bare TiN(100), reaction ethanedithiol → C2H5S2* + H* (by S-H scission, with the H going to the surface's N; ethanedithiol = 1,2-ethanedithiol), 1.16 nm² cell
functional: r2SCAN+rVV10
remark: this method missed its lab check on barriers; its electronic state is in doubt
activation barrier (from the adsorbed state): 0.16 eV

α-cristobalite SiO2(101) surface with 4.9 single silanol groups/nm², reaction O-H* + SiMeCl3 → O-SiMeCl2* + HCl (first ligand exchange), A_cell = 1.63 nm²
functional: HSE06-D3(BJ)//r2SCAN+rVV10 with a ωB97M-V cluster correction
remark: r2SCAN+rVV10 missed its lab check on barriers
activation barrier (from the adsorbed state): 0.84 eV
transition-state energy (relative to the separated reactants): 0.27 eV
reverse barrier (from the adsorbed products): 1.31 eV
overall barrier (largest rise from any state to a later one, desorption included): 0.84 eV

otherwise H-covered Si(001)-2×1, reaction Si3H8(g) → SiH(SiH3)2* + H* (dissociative adsorption; SiH(SiH3)2 goes to the Ge atom and H to the Si atom) at the two atoms of one dimer (bare Si and bare Ge), 2.36 nm² cell
functional: HSE06-D3(BJ)//r2SCAN+rVV10
remark: r2SCAN+rVV10 missed its lab check on barriers
activation barrier (from the adsorbed state): 0.34 eV
transition-state energy (relative to the separated reactants): -0.50 eV
reverse barrier: 2.14 eV
overall barrier (largest rise from any state to a later one): 0.34 eV

amorphous Si3N4, surface groups: 4.3 NH2/nm² + 4.3 NH/nm², reaction B2H6 → B2H6* (in which its B-H bond parts), in-plane cell area 1.16 nm²
functional: r2SCAN+rVV10
remark: this method missed its lab check on barriers; its edge-sharing tetrahedra may be unusually reactive; one patch of a glass that a learned potential made; the slab has a lower form
activation barrier (from the adsorbed state): 0.10 eV
transition-state energy (relative to the separated reactants): -0.29 eV

otherwise clean Ge(001)-2×1 under −1.5% in-plane strain, reaction SiH2* → SiH* + H* (decomposition of an adsorbed fragment; the group's H moves to a surface Ge atom that is bonded to its site) bridging neighbouring atoms of two dimers in one row (Ge and Ge), in-plane supercell area 2.48 nm²
functional: rev-vdW-DF2//r2SCAN+rVV10
remark: r2SCAN+rVV10 missed its lab check on barriers
activation barrier: 1.09 eV
reverse barrier: 0.62 eV

Si(100)-(2×1), with one H on each dimer atom, reaction Si-H* + MoOF4 → Si-(MoOF4·H)*, 1.18 nm² cell
functional: optB88-vdW//r2SCAN+rVV10
remark: r2SCAN+rVV10 missed its lab check on barriers; an electron probably moves on adsorption
activation barrier (from the adsorbed state): 1.09 eV

OH-terminated amorphous HfO2 (6.7 OH nm⁻²), reaction C4H4N* + H2O → pyrrole + OH* at a full inhibitor layer of pyrrole (bound by pyrrole + OH* → C4H4N* + H2O; 3.3 per nm²), in-plane cell area 1.19 nm²
functional: ωB97M-V//r2SCAN+rVV10
remark: r2SCAN+rVV10 missed its lab check on layers' densities and losses; a higher saddle may lie on the way; one patch of a glass that a learned potential made
activation barrier (from the adsorbed state): 0.85 eV
transition-state energy (relative to the separated reactants): -0.25 eV

H-passivated GaN(0001), except at the reaction site, reaction Ga(CH3)3(g) + NH2* → NH(Ga(CH3)2)* + CH4(g) (exchange with a surface group; the two bonds swap partners) at a surface Ga atom, 75% H coverage of the top-layer atoms, H bonded to a neighbouring Ga, lateral cell area 1.05 nm²
functional: HSE06-D3(BJ)//r2SCAN+rVV10
remark: not checked against measurements; other bonds change too; the surface rearranged as it relaxed
activation barrier (from the start of the path): 2.30 eV
transition-state energy (relative to the separated reactants): 0.19 eV
reverse barrier (from the adsorbed products): 1.39 eV

clean Ru(0001), reaction Cl* + H* → HCl (ligand's removal by adsorbed hydrogen; following HCl → Cl* + H*), in-plane supercell area 1.01 nm²
functional: RPBE//r2SCAN+rVV10
remark: not checked against measurements
activation barrier: 1.79 eV
reverse barrier (from the adsorbed products): 0.01 eV
overall barrier (largest rise from any state to a later one, desorption included): 1.79 eV

H-covered diamond(001)-2×1, reaction H* + H* → H2(g) (recombinative desorption) at the two atoms of one dimer (C-H and C-H), 1.01 nm² cell
functional: HSE06-D3(BJ)//r2SCAN+rVV10
remark: r2SCAN+rVV10 missed its lab check on barriers; a spin crossing wasn't calculated; its electronic state is in doubt; the saddle may be that of another motion
activation barrier: 4.63 eV
reverse barrier (from the adsorbed products): 0.73 eV
overall barrier (largest rise from any state to a later one, desorption included): 4.70 eV